uncovered (111) face of copper, Al atom (in CH3Al; bonded to C, and to 3 Cu of the surface) of the adsorbed product of the step AlMe2* → AlMe* + Me* (earlier: AlMe3 monomer dissociates at its bond to Me), coverage 1.14 per nm² | r2SCAN+rVV10 (remark: the product may have lower forms) | bond length Al-C: 1.95 Å | shortest bond length Al-Cu (to the surface): 2.37 Å | longest bond length Al-Cu (to the surface): 2.42 Å | height above the adsorbate-free surface's top heavy atom: 1.9 Å